DFT results

According to DD-PBE0 on r2SCAN+rVV10 geometries, perovskite SrTiO3 with 1 Sr replaced by Ca and 1 Ti by Zr in a supercell of 8 formula units (one quasi-random cell, stress-free, space group P1) (remark: not checked against measurements) has a calculated energy band gap of 3.79 eV.
According to r2SCAN+rVV10, the NH2 adsorption complex on clean Ni(100) (coverage 1.04 per nm², intact) has a total Bader charge summed over the adsorbate atoms, net of nuclear charge of -0.40 e, a change in surface work function due to the adsorbate of -0.40 eV and an adsorbate magnetic moment, Hirshfeld spin analysis, magnitude of 0.05 μ_B.
At the r2SCAN level, an O atom (bonded to 3 In and 1 Ga; 3.32 Å from the defect) at an O vacancy (charge 0; the missing O was bonded to 3 In; nearest metals In at 1.5 Å, In at 2.3 Å, In at 2.8 Å, In at 3.8 Å and In at 3.9 Å) in amorphous mixed oxide of indium, gallium and zinc in the atomic proportions 4:1:1 (remark: not checked against measurements; a learned potential made the glass; includes a lasting rearrangement of the glass; with the core hole its sign may differ) shows an initial-state ΔBE(O 1s) vs. the O mean in the defect-free film of 0.08 eV and an O 1s binding energy shift in the initial-state approximation, relative to the same atom without the defect of -0.17 eV.
According to LAK on r2SCAN geometries, an O atom (bonded to 2 In, 1 Ga and 1 Zn; 3.01 Å from the defect) at an O vacancy (charge 0; the missing O was bonded to 2 In and 1 Zn; nearest metals In at 2.0 Å, Zn at 2.3 Å, In at 2.6 Å, Zn at 2.6 Å and In at 3.0 Å) in amorphous mixed oxide of indium, gallium and zinc in the atomic proportions 2:1:3 (remark: such values missed their lab check; a learned potential made the glass; it may ionize in a larger cell) has an oxygen-17 quadrupolar coupling C_Q of 2.33 MHz.
At the ωB97M-V//ωB97X-D3(BJ) level, the gas-phase abstraction Cu(P(CH3)3)Cp + NH2 → Cu(P(CH2)(CH3)2)Cp + NH3 (remark: this method missed its lab check on transition metals' reaction enthalpies) shows a ΔH_rxn at 298 K of -25.5 kJ mol⁻¹, a reaction free energy ΔG at 100 °C and 1 bar of -30.3 kJ mol⁻¹, a reaction free energy ΔG at 200 °C and 1 bar of -31.7 kJ mol⁻¹, a reaction free energy ΔG at 300 °C and 1 bar of -33.1 kJ mol⁻¹ and a reaction free energy ΔG at 400 °C and 1 bar of -34.5 kJ mol⁻¹.
At the r2SCAN+rVV10 on rescaled r2SCAN geometries level, Ar migration by the interstitial mechanism in ZrN in Fm-3m (at rest Ar takes a site of N and pushes that atom out) (remark: not checked against measurements; the small cell strains the interstitial, raising its energy; the small cell strains the saddle, raising its energy) shows a migration barrier for 3D diffusion without ZPE correction of 1.71 eV and a 3D diffusion barrier with r2SCAN zero-point correction of 1.70 eV.
At the r2SCAN+rVV10 level, the reaction O-Zr(NEtMe)3* + OH → O-Zr(NEtMe)2(NMeCHMe)* + H2O (hydrogen abstraction by a radical; following O-H* + Zr(NEtMe)4 → O-Zr(NEtMe)3* + HNEtMe; the grafted Zr is bonded to one O and one OH of the surface) on hydroxylated α-cristobalite SiO2(101) (single silanols, 4.9 OH/nm²) (1.63 nm² cell) (remark: not checked against measurements) shows a ΔE from infinitely separated reactants to infinitely separated products of -1.37 eV.
At the RPBE//rev-vdW-DF2 level, the reaction Al(CH3)2Cl* → Al(CH3)2* + Cl* on Al/Co-terminated CoAl(110) precovered with 14.3 Al per nm² (0.91 nm² cell) (remark: this method puts whole depositions too far uphill; it may split as it lands; an adsorbed state may be short-lived) shows an energy of reaction with all species adsorbed separately of 0.04 eV.
According to ωB97M-V/C-PCM//B3LYP-D4, the breaking of the Si-N bond by HF2⁻(aq) in SiN_x modeled as the cluster Si(OH)3-NHSiH3 (2 further explicit waters, etchant at 1 mol/L, associative path) (remark: this method missed its lab check) has a Gibbs free energy of association of the separated reactants into the reactant complex at 25 °C of 2.8 kJ mol⁻¹, a G_rel of the 1st TS (forming Si–F bond, 25 °C, zero at separated reactants) of 41.4 kJ mol⁻¹, a ΔG for forming the first intermediate, an adduct, from the separate reactants at 25 °C of 19.8 kJ mol⁻¹, a free energy at 25 °C of the second activated complex (2 hydrogen transfers) relative to the sum of the individual reactant free energies of 59.7 kJ mol⁻¹, a Gibbs free energy of the second intermediate (adduct) relative to the separated reactants at 25 °C of 9.8 kJ mol⁻¹ and a ΔG(TS3, Si–N cleavage) vs. separated reactants at 25 °C of 8.6 kJ mol⁻¹.
At the DD-RSH-CAM level, Pd on Ge's site in GeSi3 in P-4m2 (an ordered alloy) (remark: less sure for a partly filled d or f shell; a charge may not be stable; this method missed its lab check) shows a (0/-1) acceptor level below the conduction band of 0.02 eV.
At the RPBE ΔSCF on r2SCAN+rVV10 geometries level, a Mo atom (in Cl3Mo; bonded to 3 Cl, and to 2 Si and 2 Ti of the surface) of reacted MoCl5 (split into Cl3Mo (on Si and Ti) and 2 × Cl (on Ti)) on bare C54-TiSi2(001) (coverage 0.64 per nm²) (remark: its lab check passed, but had no case like this; the thin slab distorts; the surface is metastable, as it has a lower form; may be in another magnetic state; its calibration, in a metal, may not carry over; other products may be lower; about the mean of a spin-split line; less sure for a transition metal in a compound) shows a binding energy of the Mo 3d5/2 photoemission line (zero at the Fermi level, calibrated using one measured line) of 227.60 eV.
At the r2SCAN level, vacancy-assisted Bi migration in NiAl (nickel monoaluminide) in Pm-3m, no. 221 (on Al's site, paired with a vacancy of Al) (remark: in the lowest pair an atom of Ni has filled the Al vacancy and left its own site empty) shows a bismuth Bader net charge in the minimum-energy state of -0.06 e, a local magnetic moment on Bi in the most stable configuration of 0 μ_B, a relaxation volume Ω_rel of the lowest-energy state of 4.8 Å^3, a closest Bi-Ni contact in the lowest-energy structure of 2.55 Å and a closest Bi-Al contact in the lowest-energy structure of 2.87 Å.
At the rev-vdW-DF2 level, the band of the symmetric Si-C stretch of CH3 bonded to Si (one mode per cell) at the reacting site after the step SiMe3(NMe2) → SiMe3* + NMe2* on adsorbate-free GaN(10-10) (1.0 nm² cell) (remark: the product may have lower forms) shows a harmonic frequency of 601 cm-1.
At the harmonic transition-state theory on RPBE//rev-vdW-DF2 level, Co(CO)3(NO)* → Co(CO)2(NO)* + CO* on Co(0001) (remark: a ligand is bound by another atom than usual; the barrier may be far too high, as the top wasn't joined to the reactant; it probably has a faster way to split; no saddle, as the path falls straight to the products) shows a log10 of the forward rate constant in s⁻¹ at 200 °C of 7.1, a log10 of the forward rate constant in s⁻¹ at 300 °C of 8.1, a log10 of the forward rate constant in s⁻¹ at 400 °C of 8.7 and a log10 k_b (s⁻¹ per site, unit coverages) at 300 °C of 5.8.
According to rev-vdW-DF2, an ordered monolayer of the carboxylic acid C7H6O2 (R-COOH → RCOO* + H*, R = phenyl, H* on a surface anion) on uncoated MgO(100) substrate (3.79 molecules per nm², 2 per cell) (remark: this kind of calculation missed its lab check; such tilts were far too large) has an average chain tilt angle with respect to the surface normal of 13 degrees.
At the HSE06 on r2SCAN geometries level, a Zn atom (bonded to 4 O; 3.26 Å from the defect) at interstitial H (charge -1; as H on metal; nearest metals Zn at 1.7 Å, Zn at 1.7 Å, Ga at 2.9 Å, Zn at 3.2 Å and Zn at 3.2 Å) in a-Ga-Zn-O (cation ratio Ga:Zn = 1:5) (remark: such values missed their lab check; a learned potential made the glass; usually not the lowest form at this charge) shows a ⁶⁷Zn quadrupolar coupling constant C_Q of 18.6 MHz.